DFT results

Calculations on a C dangling bond on a top-layer C_Si antisite back-bonded to three C atoms near the polar-face SiO2/4H-SiC interface (model 4) (0.9 Å into the 4H-SiC from interface 1, the Si face, (0001), of 4H-SiC against SiO2, total charge 0, reaction: C-H + H2O → C-OH + H2) with RPBE + transition-state theory with a kT/h prefactor (remark: one path at one site in one model; not checked against measurements) yield a log10 of the zero-point-corrected forward rate per second (at 125 °C) of -40.4 and a log10 of the zero-point-corrected forward rate per second (at 400 °C) of -18.4. Calculations on molybdenum silicide (MoSi2) in I4/mmm (C11b phase, (001) equibiaxial tensile strain, relaxed along the plane normal) with DFT-r2SCAN yield a strain energy (at 12% biaxial strain) of 440.1 meV/atom, a strain energy (at 14% biaxial strain) of 563.4 meV/atom, a strain energy (at 16% biaxial strain) of 689.4 meV/atom and a strain energy (at 18% biaxial strain) of 814.9 meV/atom. Calculations on a cobalt atom occupying a boron lattice site (Co_{B}) in cubic BAs (net charge: -1, unpaired electrons: 3, free-carrier scattering omitted) with HSE06 (partly with r²SCAN force constants) + T-matrix and Boltzmann transport (remark: the same calculation in r2SCAN missed its lab check on dopants that give free carriers; leaves out scattering by the defect's spin or reorientation; from a small supercell, whose images affect the defect strongly) yield a lattice thermal conductivity at 300 K (1e17 defects/cm³) of 1580 W/(m K), a lattice thermal conductivity at 300 K (1e18 defects/cm³) of 1290 W/(m K), a lattice thermal conductivity at 300 K (1e19 defects/cm³) of 561 W/(m K), a lattice thermal conductivity at 300 K (1e20 defects/cm³) of 158 W/(m K) and a lattice thermal conductivity at 300 K (1e21 defects/cm³) of 55.0 W/(m K). Calculations on fcc-Au GB Σ17(530) (symmetric tilt about [001]) with DFT-r2SCAN (remark: this method missed its lab check) yield a grain boundary energy of 0.416 J/m² and an excess volume per area of 0.31 Å. Calculations on an ordered monolayer of the silanetriol C10H7F17O3Si (O-H* + R-Si(OH)3 → O-Si(OH)2R* + H2O, R = 1H,1H,2H,2H-perfluorodecyl) on α-quartz SiO2(0001) with 9.7 geminal silanols per nm² (2.44 molecules per nm², 1 per cell) with rev-vdW-DF2 (remark: this kind of calculation missed its lab check; such tilts were far too large; the silanes aren't cross-linked) yield a tilt of the tails from the surface normal of 56 degrees. Calculations on the gas-phase dissociative electron attachment e⁻ + HMe-amd → CH3NHCNCH3⁻ + CH3 (parent molecule: N,N'-dimethylacetamidine) with PBE0-D3(BJ)//ωB97X-D3(BJ) (remark: not checked against measurements) yield a thermochemical threshold energy at 0 K of 3.03 eV. Calculations on the reaction 1/2 [RuCl4]2(g) + 4 HI(g) → Ru(s) + 2 I2(g) + 4 HCl(g) with rev-vdW-DF2 (remark: this method missed its lab check, putting depositions too far uphill) yield an electronic reaction energy of -1.34 eV, a reaction free energy with each gas at 1 bar (200 °C) of -2.14 eV, a reaction free energy with each gas at 1 bar (300 °C) of -2.31 eV and a reaction free energy with each gas at 1 bar (400 °C) of -2.49 eV. With RPBE, we obtain for Al at the fcc Cu Σ27(115)[1-10] symmetric tilt grain boundary (A = 1.00 nm² per solute) (remark: the same calculation in r2SCAN missed its lab check) a segregation energy from a substitutional site in bulk Cu (negative if bound) (most stable site) of -0.06 eV. With ωB97M-V/SMD//B3LYP-D4, we obtain for the 1st intermediate of Al-N cleavage by aq. HF2⁻ (Al(OH)2(H2O)-NHAl(OH)2(H2O), cluster model for AlN) (3 further explicit waters, etchant at 1 mol/L, a path on which the metal first binds the new group; at this point: with the bond whole and a new group other than water on the metal) a Al-N Wiberg bond order (bond to the leaving group) of 0.47, an intrinsic atomic orbital charge on the central Al of 1.59 e, an intrinsic atomic orbital charge on the leaving N of -1.06 e and a Al-F Wiberg bond order (new bond) of 0.57. Calculations on ligand exchange in water (C2H8N2 + [Ru(C2H8N2)(H2O)4]³⁺ ⇌ [Ru(C2H8N2)2(H2O)2]³⁺ + 2 H2O) (ligand, in any protonation state: ethylenediamine) with ωB97M-V/SMD//B3LYP-D4 with no outer waters (remark: this method missed its lab check; the method's mean absolute error on like measurements is 8.1 log units) yield a log10 of the binding constant at 25 °C of 23.2 and a standard Gibbs energy of reaction at 25 °C of -132.3 kJ/mol. With RPBE//rev-vdW-DF2, we obtain for the reaction Mo(N(CH3)2)2* → Mo(CH3NCH2)(N(CH3)2)* + H* on Mo(321) an activation barrier from the adsorbed reactant of 0.60 eV. With r²SCAN+rVV10, we obtain for the reaction Si-F + HCl → Si-Cl + HF of one molecule with one Si-F bond in fluorinated silicate glass (SiOF) containing 7 at.% F (Si36F8O68 cell) (at one 1.58 Å bond picked for a low transition state, with the attacked Si bonded to F at 1.58, O at 1.61, O at 1.61 and O at 1.61 Å, and the leaving F to 1 Si, before the molecule comes) (remark: the glass is a bond-switching model) a Bader charge of the attacked Si of 3.28 e and a Bader charge of the leaving F of -0.84 e. Calculations on Si in Fd-3m (triaxial tension, σ_1 = σ_2 = σ_3) with DFT-r2SCAN yield a hydrostatic tensile stress (at 12% mean linear strain) of 15.4 GPa, a hydrostatic tensile stress (at 14% mean linear strain) of 15.6 GPa, a hydrostatic tensile stress (at 16% mean linear strain) of 15.5 GPa and a hydrostatic tensile stress (at 18% mean linear strain) of 15.2 GPa. With rev-vdW-DF2//r²SCAN+rVV10, we obtain for the reaction HfCp(NMe2)3 → Hf(C5H5)(NMe2)2* + NMe2* (HfCp(NMe2)3 = (cyclopentadienyl)tris(dimethylamido)hafnium) on bare C54-phase TiSi2(001) (1.57 nm² surface unit cell) (remark: not checked against measurements; other bonds change too; the slab has a lower form) a reaction energy (from the separated reactants to the adsorbed products) of -2.52 eV. With HSE06 (partly with r²SCAN force constants) + T-matrix and Boltzmann transport, we obtain for an indium atom occupying a carbon lattice site (In_{C}) in 4H-SiC (hexagonal C position in the 4H lattice, charge q = +2, 3 unpaired e⁻, free-carrier scattering omitted, defects at 1E20/cm3) (remark: the same calculation in r2SCAN missed its lab check on dopants that give free carriers; leaves out scattering by the defect's spin or reorientation; from a small supercell, whose images affect the defect strongly) a mean phonon-defect scattering rate from the mass change alone (2 THz) of 1.2 ns⁻¹, a mean phonon-defect scattering rate from the mass change alone (3 THz) of 9.6 ns⁻¹, a mean phonon-defect scattering rate from the mass change alone (4 THz) of 66 ns⁻¹, a mean phonon-defect scattering rate from the mass change alone (6 THz) of 320 ns⁻¹, a mean phonon-defect scattering rate from the mass change alone (8 THz) of 81 ns⁻¹ and a mean phonon-defect scattering rate from the mass change alone (12 THz) of 74 ns⁻¹. Calculations on the breakup of the free negative ion TiFCl⁻ into TiF and Cl⁻ fragments with ωB97M-V//ωB97X-D3(BJ) (remark: not checked against measurements; a ground state's spin is unsure) yield a dissociation energy at 0 K of 2.61 eV. Calculations on antipolar orthorhombic (Pbca) ZrO2 with Y on 6.25% of the cation sites and compensating vacancies on 1.56% of the O sites (clamped to the polar phase's (001) plane at +2% biaxial strain, in its own lowest orientation, one quasi-random Zr30Y2O63 cell) with HSE06 on r²SCAN+rVV10 geometries (remark: not checked against measurements) yield a calculated band gap (counting any defect levels) of 5.0 eV. Calculations on Mg on Zn's site next to a vacancy of Ga in InGaZnO4 in P2/m (Ga and Zn ordered in rows, charge -3) with DFT-r2SCAN (remark: such values missed their lab check) yield an initial-state O 1s binding-energy shift from the perfect crystal (one atom 3.4 Å from the defect's centre, the lower in value of 2 sorts there) of -1.90 eV and an initial-state O 1s binding-energy shift from the perfect crystal (one atom 3.4 Å from the defect's centre, the higher in value of 2 sorts there) of -1.24 eV. Calculations on B on Al's site next to a vacancy of Al in wurtzite AlN in P63mc (charge 0, spin 3/2, about C1 symmetry, nucleus: N with 1 B at 1.59 Å and 2 Al at 1.93 to 1.94 Å, with the most spin) with r²SCAN on HSE06 geometries yield a quadrupole coupling eQVzz/h of ¹⁴N of 4.28 MHz and a net spin on the atom (in its Voronoi cell) of 0.768 electrons. Calculations on O-site N in amorphous In-Ga mixed oxide ([In]:[Ga] = 2:1) (O site originally coordinated by four In atoms at 2.14, 2.16, 2.20 and 2.38 Å) with HSE06 (relaxed in HSE06) (remark: a learned potential made the glass; not checked against measurements, and a related check on crystals missed; one site in one model) yield a transition level below conduction band (+1/0) of 0.29 eV, a transition level below conduction band (0/-1) of 1.01 eV, a transition level above valence band (+1/-1) of 1.85 eV, a transition level above valence band (+1/0) of 2.21 eV and a transition level above valence band (0/-1) of 1.49 eV. Calculations on a nickel atom occupying an indium lattice site (Ni_{In}) in bixbyite In2O3 in Ia-3 (6-coordinate In site, mean In–O bond length 2.18 Å, spin-only moments 0 μB (charge +1) and 1 μB (charge 0)) with DD-r²SCAN (remark: a lower electronic state was found; the host also self-traps holes; such barriers missed their lab check, and real ones can be far lower) yield a classical capture barrier from the configuration-coordinate curves (hole capture at charge 0) of 0.00 eV and a Marcus capture barrier (hole capture at charge 0) of 0.00 eV. With HSE06-D3(BJ)//r²SCAN+rVV10, we obtain for the reaction Zn* + 2 F* + CH4(g) → ZnF(CH3)(g) + HF(g) at the added Zn atom (originally bonded to 5 F) on ZnF2(110) with one added ZnF2 unit (1.65 nm² cell) (remark: r2SCAN+rVV10 missed its lab check on which materials etch) an overall reaction energy per atom removed of 2.71 eV. With ωB97M-V//ωB97X-D3(BJ), we obtain for gaseous Si(CH2tBu)F3 (name: trifluoro(neopentyl)silane) (remark: the ion is at best metastable) a Si 3p share of the extra electron's orbital in the relaxed anion of 40 %, a Si 3s share of the extra electron's orbital in the relaxed anion of 24 %, a F 2p share of the extra electron's orbital in the relaxed anion of 17 %, a share of the extra electron's orbital in the relaxed anion that lies outside the free atoms' occupied shells of 10 % and a root-mean-square radius of the extra electron's orbital in the relaxed anion of 1.9 Å. Calculations on the reaction N-H* + Hf(OtBu)4 → N-Hf(OtBu)3* + tBuOH (Hf(OtBu)4 = tetrakis(tert-butoxo)hafnium) at a full inhibitor layer of butanal (bound by butanal → C4H8O*; 0.9 per nm²) on a-Si3N4 with 4.3 NH2/nm² and 4.3 NH/nm² (surface cell area 1.16 nm², p = 10 Pa) with transition-state theory on optB88-vdW//r²SCAN+rVV10 (remark: not checked against measurements; its edge-sharing tetrahedra may be unusually reactive; one patch of a glass that a learned potential made; the separated products may be too high; the slab has a lower form; with estimated vibrations) yield a log10 of the rate constant of desorption of the gaseous product in s⁻¹ (250 °C) of 11.6. Calculations on the gas-phase dissociation InMe2(SH) → InMe(SH) + CH3 with r²SCAN-D4//ωB97X-D3(BJ) (remark: not checked against measurements) yield a bond dissociation energy at 0 K of 2.39 eV. Calculations on a Zn atom (with a share of the trapped electrons; neighbours O at 1.92, 1.92 and 1.98 Å; nearest metal Ga at 2.51 Å; 4.36 Å from the defect) at an O vacancy holding one H (charge -1; as H on metal; the missing O was bonded to 2 In, 1 Ga and 1 Zn; nearest metals In at 2.0 Å, In at 2.2 Å, Ga at 2.2 Å, Zn at 2.3 Å and Ga at 3.5 Å) in amorphous In-Ga-Zn-O (In:Ga:Zn = 1:3:2) with HSE06 on r²SCAN geometries (remark: such values missed their lab check; a learned potential made the glass; metals trap two of the electrons, and in HSE06 such forms are almost never as stable as charge +1) yield a quadrupole coupling C_Q of ⁶⁷Zn of -13.9 MHz and a field-gradient asymmetry η of 0.12. With DFT-r2SCAN, we obtain for S at the coincidence heterointerface of Rh(111) on Si-terminated 3C-SiC(111) (substitutional at the most loosely packed Rh site, 0.75 nm² per solute, 4:3 supercell matching, rotation 30°, in-plane strain in SiC of 0.7% and 0.7%) (remark: not checked against measurements; an idealized interface, with no sites tried inside the SiC) a segregation energy from a substitutional site in bulk Rh (negative if bound) of -0.53 eV. Calculations on F⁻-induced Si–O bond scission in Si(OSiH3)2(CH3)–OSiH3 (low-k SiCOH cluster model) in aqueous solution (microsolvated by 3 extra waters, 1 mol/L etchant, associative route) with LC-ωPBE-D3(BJ)/SMD//B3LYP-D4 (remark: this method missed its lab check) yield a Gibbs energy of the reactant complex relative to the separated reactants (25 °C) of 49.0 kJ/mol, a Gibbs energy of the first transition state relative to the separated reactants (Si-F forms, 25 °C) of 67.5 kJ/mol, a Gibbs energy of the intermediate relative to the separated reactants (adduct, 25 °C) of 57.0 kJ/mol, a Gibbs energy of the second transition state relative to the separated reactants (Si-O breaks, 25 °C) of 90.9 kJ/mol and a Gibbs energy of the product complex relative to the separated reactants (25 °C) of 69.6 kJ/mol. Calculations on one CO2 molecule in phosphosilicate glass with one P to eight Si (modelled as Si32P4O74) (at one cell's lowest site, centred 2.86 Å from the nearest atom of the undisturbed glass, closest contact C to O 2.83 Å) with rev-vdW-DF2 on r²SCAN+rVV10 geometries (remark: not checked against measurements; the glass is a bond-switching model) yield a solution energy (from the free gas, negative if bound) of -0.36 eV. With DFT-r2SCAN, we obtain for polar orthorhombic (Pca21) ZrO2 with Sb on 18.8% of the cation sites and compensating vacancies on 4.69% of the O sites (fully relaxed, one Zr26Sb6O61 special quasirandom structure (SQS), single-domain, x_1 along the long axis and x_3 along P, with P referenced to fluorite) (remark: not checked against measurements; uncertain, as one strain is very soft) a piezoelectric constant d33 of -0.8 pm/V, a piezoelectric constant d31 of -6.7 pm/V, a piezoelectric constant d32 of -2.6 pm/V, a piezoelectric constant d15 of -10.4 pm/V and a piezoelectric constant d24 of 6.1 pm/V. With r²SCAN+rVV10, we obtain for the W(CO)6/Ge(100) adsorption system, bare p(2×2) substrate with buckled dimers (non-dissociative adsorption, θ = 0.78 nm⁻²) (remark: at best metastable, as a reacted form is lower in r2SCAN+rVV10) a shortest nonbonded distance from adsorbate O to surface Ge of 3.23 Å. Calculations on a Ga atom (neighbours O at 1.81, 1.84, 1.90 and 1.95 Å; nearest metal Zn at 2.79 Å; 4.5 Å from the defect) at an O vacancy holding one H (charge 0; as H on metal; the missing O was bonded to 1 Ga and 3 Zn; nearest metals Ga at 1.8 Å, Zn at 2.1 Å, Zn at 2.2 Å, Zn at 3.0 Å and Ga at 3.3 Å) in amorphous Ga-Zn oxide (Ga:Zn = 1:2) with LAK on r²SCAN geometries (remark: a learned potential made the glass; this form is never the stable one in HSE06) yield a net s spin on the atom (in its PAW sphere) of 0.002 electrons, a net p spin on the atom (in its PAW sphere) of 0.002 electrons and a net d spin on the atom (in its PAW sphere) of 0.001 electrons.